DFT results

An O atom (bonded to 4 In; 3.49 Å from the defect) (the lower in coupling of 2 such) at interstitial H (charge +1; as a hydroxyl; nearest metals In at 2.4 Å, In at 2.4 Å, In at 2.8 Å, In at 2.9 Å and In at 3.3 Å) in amorphous In2O3 was studied in r2SCAN meta-GGA (remark: such values missed their lab check; a learned potential made the glass; the sign means little, as η is near 1), where its quadrupole coupling C_Q of ¹⁷O equals -2.34 MHz and its field-gradient asymmetry η equals 0.90. Within optB88-vdW//rev-vdW-DF2, the CO overlayer on C54 TiSi2(131) (mixed Si/Ti termination, a < b < c) (surface cell area 1.11 nm²) (remark: not checked against measurements; the surface itself rearranges; a forced packing, past saturation) is found to have a mean adsorption energy per adsorbate (negative if bound) (14.5 per nm²) of -0.70 eV. a free pair of neutral copper and osmium atoms (copper projectile, osmium target at rest, energies in the laboratory system, classical scattering by the repulsive branch of the lowest state identified) was studied in scalar-relativistic r2SCAN (remark: not checked against measurements), where its nuclear stopping cross section (at 133 eV) equals 211 eV Å², its nuclear stopping cross section (at 400 eV) equals 413 eV Å², its nuclear stopping cross section (at 1334 eV) equals 802 eV Å² and its nuclear stopping cross section (at 4002 eV) equals 1360 eV Å². Within r2SCAN+rVV10, wurtzite GaN co-doped with Sr (4.17% of cation sites) and Zr (4.17% of cation sites) (stress-free, Ga44Sr2Zr2N48 SQS supercell, one configuration) (remark: not checked against measurements) is found to have a static permittivity perpendicular to c (at fixed strain) of 10.21 and a static permittivity along c (at fixed strain) of 11.73. The reaction O-H* + MoO2Cl2 → O-MoO2Cl* + HCl at a full inhibitor layer of benzotriazole (bound by benzotriazole + OH* → C6H4N3* + H2O; 3.6 per nm²), less one molecule per cell, on amorphous Al2O3 with 7.2 OH per 100 Å² of surface (1.11 nm² surface unit cell, gas-phase pressure of 10 Pa) was studied in transition-state theory on ωB97M-V//r2SCAN+rVV10 (remark: not checked against measurements; one patch of a glass that a learned potential made; the slab has a lower form; with estimated vibrations), where its log10 of the net rate per site in s⁻¹, ignoring competing reactions (250 °C) equals 1.2, its log10 of the net rate per site in s⁻¹, ignoring competing reactions (400 °C) equals 0.6 and its log10 of the net rate per site in s⁻¹, ignoring competing reactions (550 °C) equals 0.3. Within PBE0-D3(BJ)//ωB97X-D3(BJ), the gas-phase ion-pair formation e⁻ + ZnCl(OtBu) → ZnCl⁻ + OtBu⁺ (rearranged) + e⁻ (remark: not checked against measurements) is found to have a thermochemical threshold energy at 0 K of 7.29 eV. Within r2SCAN meta-GGA, the Ir/Ir via interface, fcc (001) on both sides, with 6.8 Cl atoms/nm² at the interface (stack order bottom → top, close-packed rows ∥) (remark: an idealized interface; a lower structure may exist) is found to have a net Bader charge per area of the Cl of -2.5 e/nm². C [Fd-3m] (in uniaxial strain normal to (111), lateral lattice held) was studied in r2SCAN meta-GGA, where its longitudinal modulus (at small strain) equals 1240 GPa. Within r2SCAN+rVV10, HfO2:Si (Pca2₁, Si on 3.12% of cation sites) (stress-free, Hf31SiO64 SQS supercell, one configuration) (remark: not checked against measurements) is found to have a theoretical band gap (counting any defect levels) of 4.90 eV. Within r2SCAN meta-GGA, an O atom (bonded to 3 Ga; 2.75 Å from the defect) at an O vacancy (charge +2; the missing O was bonded to 3 Ga; nearest metals Ga at 2.1 Å, Ga at 2.1 Å, Ga at 2.3 Å, Ga at 2.7 Å and Ga at 3.1 Å) in amorphous Ga2O3 (remark: not checked against measurements; a learned potential made the glass; without the cell's charged background, about 0.2 eV higher per unit of positive charge; with the core hole its sign may differ) is found to have an initial-state O 1s binding-energy shift (relative to its element's mean in the defect-free film) of 0.20 eV and an initial-state O 1s binding-energy shift (relative to the same atom without the defect) of 0.48 eV. An O atom (bonded to 1 Ga and 3 Zn; 3.29 Å from the defect) at an O vacancy (charge +2; the missing O was bonded to 1 In, 1 Ga and 2 Zn; nearest metals In at 2.3 Å, Zn at 2.4 Å, Zn at 2.5 Å, Ga at 3.1 Å and Zn at 3.2 Å) in amorphous oxide with a metal composition of In:Ga:Zn = 4:1:1 was studied in r2SCAN meta-GGA (remark: not checked against measurements; a learned potential made the glass; includes a lasting rearrangement of the glass; without the cell's charged background, about 0.2 eV higher per unit of positive charge; with the core hole its sign may differ), where its initial-state O 1s binding-energy shift (relative to its element's mean in the defect-free film) equals -0.01 eV and its initial-state O 1s binding-energy shift (relative to the same atom without the defect) equals -0.29 eV. hexagonal 2H-WS2 (P63/mmc) with W sites 3.12% occupied by Nb (5.7×10²⁰ dopants/cm³) (bulk layered structure, periodically repeated neutral impurities, r2SCAN+rVV10 lattice of the pure host, spin-orbit coupling not included) was studied in HSE06 on r2SCAN+rVV10 geometries (remark: not checked against measurements), where its number of free holes per dopant equals 1 and its theoretical band gap of the undoped host equals 1.576 eV.